Calculated properties

## LiMnSBr in Pmn21
r2SCAN+U+rVV10 results
stabilisation energy of spiral magnetic order with respect to the lowest-energy collinear order: 4.8 meV per magnetic atom
twist rate of the spin spiral: 329 ° per nm
modulation period of the spiral spin structure: 11 Å
angular deviation δθ from collinearity for the nearest twisted spin pair in the magnetic spiral: 66 °